First-principles data

## the reaction Ru(C2H5)Cp(CO)2* → Ru(C2H5)Cp(CO)* + CO* on Ru(0001) precovered with 5.0 C2H5 per nm², 1.59 nm² cell
harmonic transition-state theory on optB88-vdW//rev-vdW-DF2 results
remark: the same calculation in rev-vdW-DF2 missed its lab check on clean surfaces' barriers; the layer rearranges into a higher form than its reference, and a lower one may exist; the search may have missed a lower arrangement of the layer; may be too fast, as any rise to the separated fragments isn't counted
log10 of the forward rate constant in s⁻¹ at 200 °C: 5.8
log10 of the forward rate constant in s⁻¹ at 300 °C: 7.1
log10 of the forward rate constant in s⁻¹ at 400 °C: 8.1
log10 of the unblocked reaction probability per gas-surface encounter at 300 °C (no blocking by the layer): -2.3

## reaction MoO2(acac)2* + O* → MoO2(acac)* + CH3C(O)2CHC(CH3)O* on Mo(111), acac: acetylacetonate
harmonic transition-state theory on r2SCAN+rVV10//rev-vdW-DF2 results
remark: the same calculation in rev-vdW-DF2 missed its lab check on barriers; the saddle is only one stage's, and another may be higher; the barrier may be too low, as DFT didn't follow the whole path; DFT didn't follow the whole path
log₁₀(k_1/s⁻¹), forward step, per site with θ = 1 for each adsorbed reactant, T = 200 °C: -1.7
log₁₀(k_1/s⁻¹), forward step, per site with θ = 1 for each adsorbed reactant, T = 300 °C: 0.8
log₁₀(k_1/s⁻¹), forward step, per site with θ = 1 for each adsorbed reactant, T = 400 °C: 2.5
log10 of the reverse rate coefficient in s⁻¹ per surface site at 300 °C, for unit coverages of the reacting species: -3.8